First-principles data

Crystal	Case	Functional	Ionization energy [eV]
ordered W0.5Mo0.5S2	two-dimensional crystal	PBE	5.81